Simulation summary

1. CuAu-ordered AlGaAs2, Pt on the Ga site, chemically ordered alloy: DFT-HSE06 distance between Pt and its nearest neighbor As in the +1 charge state 2.43 Å, Pt off-site displacement, q = +1 0.01 Å, distance between Pt and its nearest neighbor As in the 0 charge state 2.43 Å, Pt off-site displacement, q = 0 0.11 Å, distance between Pt and its nearest neighbor As in the -1 charge state 2.44 Å, Pt off-site displacement, q = -1 0.11 Å